## cubic Ca2HgSn in Fm-3m
HSE06 results
calculated minimum vertical band gap: 0.272 eV

## Ti4CdSb in P-6m2
RPA@r²SCAN results
formation enthalpy: -0.23 eV/atom

## monoclinic SrSn2 in C2/m
RPA@r²SCAN results
remark: doubtful: it includes the strain energy of another functional's geometry
formation enthalpy: -0.57 eV/atom

## CrCd3 in Pm-3m
LDA results
remark: not the ground state
density of states N(E) averaged over approximately EF ± 0.2 eV: 0.604 states/eV per atom
average Fermi velocity: 6.632 10⁵ m/s
spin polarisation of the electronic states near the Fermi level: -7.00 %
maximum local spin moment: 3.626 μB

## monoclinic ordered Ge1.25Si1.75C in Pm, under an applied pressure of 20 GPa
revTPSS results
density of states N(E) averaged over approximately EF ± 0.4 eV: 0.119 states/eV per atom

## PbO in Fm-3m, on the lattice of BaO
PBEsol results
calculated Eg: 0.00 eV
experimental value: unstrained PbO (phase not stated): band gap = 2.8 eV

## HfP2O6F2 in P-3m1
vdW-DF-C09 results
remark: doubtful: it includes the strain energy of another functional's geometry
formation enthalpy: -2.72 eV/atom

## monoclinic MgYPd4SnPb in C2/m, under an applied pressure of 5 GPa
PBEsol results
density of states N(E) averaged over approximately EF ± 0.4 eV: 0.411 states/eV per atom

## trigonal Ca2Ni3CuSiGe in P3m1
HSE06 results
calculated Eg: 0.00 eV

## BaSrNiSbO6 in F-43m, -2% biaxial strain in the (001) plane
BLYP results
density of states N(E) averaged over approximately EF ± 0.2 eV: 0.180 states/eV per atom

## monoclinic Ag2CdGeSe3Te in Cm, +1% [100] uniaxial strain
r2SCAN results
strain energy: 0.369 meV per atom
stress along the uniaxial loading direction (positive for tension): 0.447 GPa

## hexagonal Sc5Ge3 in P63/mcm, -3% equibiaxial strain in (0001)
r²SCAN+SOC results
remark: doubtful: the average over energy may be far from the value at the Fermi level itself, and can even change the other way
density of states N(E) averaged over approximately EF ± 0.4 eV: 0.529 states/eV per atom

## orthorhombic Ti3NbC3 in Cmcm
MACE-MPA-0 (machine-learned potential) results
average volume per atom: 11.7 A^3/atom

## monoclinic PbSbSe2I in C2/m, under an applied pressure of 1.5 GPa
PBEsol results
average volume per atom: 30.2 A^3/atom

## Hf2ZrPbO8 in P-42m
r2SCAN results
threshold energy for strong absorption (10 per micrometer): 3.259 eV
optical reflectance for 589 nm light: 17.32 %
n at 589 nm: 2.425
k at 589 nm: 0.000
n at 193 nm: 2.655
k at 193 nm: 0.888

## SrBiPO6 in P312
r2SCAN results
calculated Eg: 1.93 eV